First-principles data

rubidium copper palladium telluride RbCuPdTe5 (P21/m), temperature: 300, bands: hse06, carriers: electrons, doping: 19; phonons at Γ and the response to a field (r2SCAN); static permittivity entered in the AMSET transport calculation 14.4; effective polar optical phonon energy 10 meV
AlGeSbTe (P3m1), temperature: 300, bands: hse06, carriers: holes, doping: 19; phonons at Γ and the response to a field (r2SCAN); static permittivity entered in the AMSET transport calculation 9.9; effective polar optical phonon energy 33 meV